Computed values

formula  symmetry  system  functional  calculated smallest direct gap [eV]
SrCaTi4O10  P1  fixed SrCaGe4O10 cell  HSE06  4.631